DFT (r2SCAN) run on Ga4GeSb2Te (I-42m) (remark: without LO-TO splitting) finished: highest zone-center phonon = 271 cm-1